Computed values

* Ga1 In1 O3 (space group Cm, No. 8): DFT-r2SCAN hole effective mass mh* harmonically averaged over directions 1.861 m0
* 1T-SnSe2, -1.5% uniaxial strain along [1-100]: revPBE+D3(BJ) (remark: without LO-TO splitting) highest phonon wavenumber at q = 0 (without LO–TO splitting) 245 cm-1
* Nb1 O6 Sr2 Ti1 (space group P4/mmm, No. 123), +1.5% biaxial strain in the (110) plane: DFT-PBEsol (110) out-of-plane strain -1.111 %
* ordered InP0.25As0.75 (space group Cmm2, No. 35), +3.6% biaxial strain in the (100) plane: PET-OMAD-S+D3(BJ) (machine-learned potential) lowest zone-center optical phonon frequency (negative if imaginary) 48.67 cm-1
* 4H-ZnS: DFT-PBEsol formation energy per atom -0.85 eV atom⁻¹; vs experimental value: ZnS (β, F-43m): formation enthalpy = -203 kJ/mol
* CdZnS2 (space group P63mc), -2% biaxial strain in the (10-10) plane: DFT-PBEsol hole effective mass mh* harmonically averaged over directions 0.383 m0, strain-induced change in total energy 6.323 meV/atom, mean in-plane stress σ∥ (positive = tensile) -2.155 GPa
* Ba1 Nb2 O6 Sr1 (space group Fm-3m, No. 225): MACE-MPA-0 (machine-learned potential) (remark: without LO-TO splitting) highest phonon wavenumber at q = 0 (without LO–TO splitting) 657 cm-1
* O3 Sn1 Zn1 (space group C2/m, No. 12): MACE-MPA-0 (machine-learned potential) (remark: without LO-TO splitting) highest phonon wavenumber at q = 0 (without LO–TO splitting) 630 cm-1